{"compound": "4H-SiC", "space_group": "P63mc, No. 186", "system": "Be at the Si position neighboring vanadium at the Si position, 4H polytype, charge 0, spin 1/2, on the hexagonal site of Si and the quasi-cubic site of Si, about C1 symmetry, nucleus: Si with 4 C at 1.86 to 1.90 Å, 1.86 Å from the atom with the most spin, the highest in isotropic coupling's size of 3 such", "method": "DD-PBE0 on HSE06 geometries", "remark": "the isotropic part lacks core polarization", "²⁹Si a_iso [MHz]": 24.5, "axial spin-dipolar term b of the ²⁹Si A-tensor (A∥ = a_iso + 2b) [MHz]": -1.35}
{"compound": "c-Si", "system": "Au-Na pair (Au_Si–Na_i), charge -1, spin 1/2, about C1 symmetry, nucleus: Si with 4 Si at 2.36 to 2.37 Å, 3.84 Å from the atom with the most spin", "method": "r2SCAN on HSE06 geometries", "remark": "the isotropic part lacks core polarization", "²⁹Si a_iso [MHz]": -30.3, "axial spin-dipolar term b of the ²⁹Si A-tensor (A∥ = a_iso + 2b) [MHz]": -4.16}